First-principles data

SCAN gives Ir₂PdGa₃ (No. 123) a DOS within ~0.4 eV of EF of 0.239 states/eV per atom.